Simulation summary

dissociation of adsorbed C2H2 into adsorbed CHC and H on O-precovered Mo(110) (10.7 O atoms per nm²), 1.12 nm² cell by optB88-vdW//rev-vdW-DF2 (remark: the same calculation in rev-vdW-DF2 missed its lab check on clean surfaces' barriers; the layer has a lower arrangement that the search missed; the layer rearranges into a higher form than its reference, and a lower one may exist) -> forward barrier E_a,fwd, referenced to the adsorbed reactant 1.61 eV, transition-state energy relative to that on the clean surface, both referenced to the gas phase 1.22 eV